DFT results

Ta3Hg (P4/nmm) / r²SCAN / crystallographic density D_x: 16.42 g cm⁻³ / decomposition energy (negative if stable): 140 meV atom⁻¹ / cohesive energy: 5.95 eV per atom / Fermi-level density of states: 0.56 per eV per atom
intermetallic Pd6Sn5 (C2/c) / r²SCAN / crystallographic density D_x: 9.56 g cm⁻³ / decomposition energy (negative if stable): 26 meV atom⁻¹ / cohesive energy: 4.20 eV per atom / Fermi-level density of states: 0.48 per eV per atom
KNbSe2 (potassium niobium selenide) (P6_3/mmc) / r²SCAN+rVV10 / crystallographic density D_x: 5.33 g cm⁻³ / decomposition energy (negative if stable): 7 meV atom⁻¹ / cohesive energy: 4.47 eV per atom
NiCr2O7 (nickel chromium oxide) (P2_1) / r²SCAN+U / crystallographic density D_x: 3.05 g cm⁻³ / decomposition energy (negative if stable): 33 meV atom⁻¹